Computed values

Q: What does ωB97M-V//ωB97X-D3(BJ) give for gaseous AlH(OEt) (name: ethoxohydridoaluminium)?
A: The Al 3p character of the orbital vacated on vertical ionization is 36 %, the Al 3s character of the orbital vacated on vertical ionization is 34 %, the H 1s character of the orbital vacated on vertical ionization is 14 %, the O 2p character of the orbital vacated on vertical ionization is 9 %, the fraction of the vertically ionized orbital outside the occupied free-atom shells is 7 % and the root-mean-square (RMS) radius of the orbital from which the electron is removed in vertical ionization is 1.8 Å.

Task: estimate the ωB97M-V//ωB97X-D3(BJ) result for gaseous AlMe2(PH3) (name: dimethyl(phosphine)aluminium).
Answer: Al 3p character of the orbital vacated on vertical ionization 46 %, Al 3s character of the orbital vacated on vertical ionization 19 %, H 1s character of the orbital vacated on vertical ionization 12 %, C 2p character of the orbital vacated on vertical ionization 7 %, P 3p character of the orbital vacated on vertical ionization 4 % and fraction of the vertically ionized orbital outside the occupied free-atom shells 9 %

Q: What does ωB97M-V//ωB97X-D3(BJ) give for gaseous AlHPh (name: hydrido(phenyl)aluminium)?
A: The Al 3p character of the orbital vacated on vertical ionization is 48 %, the Al 3s character of the orbital vacated on vertical ionization is 26 %, the H 1s character of the orbital vacated on vertical ionization is 9 %, the C 2p character of the orbital vacated on vertical ionization is 8 %, the fraction of the vertically ionized orbital outside the occupied free-atom shells is 6 % and the root-mean-square (RMS) radius of the orbital from which the electron is removed in vertical ionization is 1.8 Å.

Q: What does ωB97M-V//ωB97X-D3(BJ) give for gaseous AlH(NEtMe2) (name: (ethyldimethylamine)hydridoaluminium)?
A: The Al 3p character of the orbital vacated on vertical ionization is 39 %, the Al 3s character of the orbital vacated on vertical ionization is 37 %, the H 1s character of the orbital vacated on vertical ionization is 16 %, the fraction of the vertically ionized orbital outside the occupied free-atom shells is 4 % and the root-mean-square (RMS) radius of the orbital from which the electron is removed in vertical ionization is 1.9 Å.

Task: estimate the ωB97M-V//ωB97X-D3(BJ) result for gaseous AlMe(NHMe) (name: methyl(methylamido)aluminium).
Answer: Al 3p character of the orbital vacated on vertical ionization 39 %, Al 3s character of the orbital vacated on vertical ionization 33 %, C 2p character of the orbital vacated on vertical ionization 12 %, fraction of the vertically ionized orbital outside the occupied free-atom shells 6 % and root-mean-square (RMS) radius of the orbital from which the electron is removed in vertical ionization 1.8 Å

Q: What does ωB97M-V//ωB97X-D3(BJ) give for gaseous Al(SiH3)2 (name: bis(silyl)aluminium)?
A: The Al 3p character of the orbital vacated on vertical ionization is 50 %, the Al 3s character of the orbital vacated on vertical ionization is 18 %, the Si 3p character of the orbital vacated on vertical ionization is 13 %, the H 1s character of the orbital vacated on vertical ionization is 9 %, the fraction of the vertically ionized orbital outside the occupied free-atom shells is 9 % and the root-mean-square (RMS) radius of the orbital from which the electron is removed in vertical ionization is 2.1 Å.

Q: What does ωB97M-V//ωB97X-D3(BJ) give for gaseous Al(nPr)Cl (name: chloro(propyl)aluminium)?
A: The Al 3p character of the orbital vacated on vertical ionization is 32 %, the Al 3s character of the orbital vacated on vertical ionization is 32 %, the C 2p character of the orbital vacated on vertical ionization is 16 %, the Cl 3p character of the orbital vacated on vertical ionization is 9 %, the fraction of the vertically ionized orbital outside the occupied free-atom shells is 6 % and the root-mean-square (RMS) radius of the orbital from which the electron is removed in vertical ionization is 1.9 Å.

Task: estimate the ωB97M-V//ωB97X-D3(BJ) result for gaseous AlH(SiH3) (name: hydrido(silyl)aluminium).
Answer: Al 3p character of the orbital vacated on vertical ionization 50 %, Al 3s character of the orbital vacated on vertical ionization 20 %, Si 3p character of the orbital vacated on vertical ionization 10 %, H 1s character of the orbital vacated on vertical ionization 9 %, fraction of the vertically ionized orbital outside the occupied free-atom shells 8 % and root-mean-square (RMS) radius of the orbital from which the electron is removed in vertical ionization 2.0 Å

Q: What does ωB97M-V//ωB97X-D3(BJ) give for gaseous AlMe2(OH2) (name: aquadimethylaluminium)?
A: The Al 3p character of the orbital vacated on vertical ionization is 45 %, the Al 3s character of the orbital vacated on vertical ionization is 24 %, the C 2p character of the orbital vacated on vertical ionization is 9 %, the H 1s character of the orbital vacated on vertical ionization is 7 %, the fraction of the vertically ionized orbital outside the occupied free-atom shells is 9 % and the root-mean-square (RMS) radius of the orbital from which the electron is removed in vertical ionization is 1.9 Å.